Computed values

r2SCAN shifted to the HSE06 gap gives NaPtPaS₃ (sodium platinum protactinium sulfide) (Cmcm, orthorhombic) a zero-frequency electronic refractive index of 2.94, an electronic part of the relative permittivity (ε_el) of 8.65, a 589 nm refractive index of 3.64, an optical birefringence (λ → ∞) of 0.655, an optical anisotropy Δn (589 nm) of 1.443 and an E_onset (direct absorption, α = 1/μm) of 1.67 eV. r2SCAN+rVV10 gives C₁₂H₂₂ClNO₄ (P2₁, monoclinic) an energy above the ground-state hull of 135 meV atom⁻¹, an E_coh per atom of 4.41 eV/atom and a crystallographic density D_x of 1.44 g/cm^3. DFT-r2SCAN predicts that the Ca-Pt-Ga compound Ca₂Pt₅Ga₄ (Fmmm, orthorhombic) has an intensity reflection coefficient at 450 nm of 51 %, an intensity reflection coefficient at 550 nm of 58 %, an intensity reflection coefficient at 633 nm of 61 % and an intensity reflection coefficient at 650 nm of 62 %. r2SCAN+U predicts that Mn₂O₃F (Amm2, orthorhombic) has an energy above the ground-state hull of 34 meV atom⁻¹ and a crystallographic density D_x of 4.71 g/cm^3. DFT-r2SCAN gives the La-Ni-Pt-Ga compound La₂NiPt₃Ga₄ (P4̄m2, tetragonal) a real permittivity ε′ at 633 nm of -4.4 and an imaginary part of the dielectric function at 633 nm of 15. DFT-r2SCAN predicts that LiBe2PH2 (P21/m) has an electron effective mass m_e* along the b direction of 0.49 m_0, an effective mass m_n* for electrons 6° away from the a axis of 0.64 m_0 and an electron mass 6° off the ab-plane normal of 1.8 m_0. r2SCAN+rVV10 predicts that KAuBr₄ (potassium gold bromide) (P2₁/c, monoclinic) has a density-of-states mass of conduction electrons of 0.63 m_0, a conduction band effective density of states N_c at 300 K of 1.3e+19 cm^-3, an energy separation to the next conduction band of 0.33 eV, a hole mass of 2.9 m_0, a hole DOS mass m_dh of 3.6 m_0 and an effective valence band density of states (300 K) of 1.7e+20 cm^-3. DFT-r2SCAN gives the La-Cu-Zn-Al compound LaCuZnAl₂ (Imm2, orthorhombic) a per-atom electron population of the occupied La(5d) states of 2.4, an E_F-referenced center of mass of the occupied La 5d partial DOS of -1.95 eV, a per-atom electron population of the occupied La(4f) states of 0.1, an E_F-referenced center of mass of the occupied La 4f partial DOS of -1.56 eV, a per-atom electron population of the occupied Cu(3d) states of 9.7 and an E_F-referenced center of mass of the occupied Cu 3d partial DOS of -3.21 eV.